Computed values

At the r2SCAN+rVV10 level, a lone W adatom on the Sn-alloyed Mo(110) surface, with Sn in 25% of top-layer sites (remark: the added element's arrangement is assumed) shows a nearest-neighbour distance to Mo at the saddle point for the most facile hop of 2.20 Å, a height above the topmost atom of the clean surface at the saddle point of the lowest-barrier hop of 1.42 Å, a Bader charge in the transition state (TS) of the easiest hop of -0.05 e and an absolute value of the Hirshfeld-projected spin moment on the adatom, easiest-hop TS of 1.07 μB.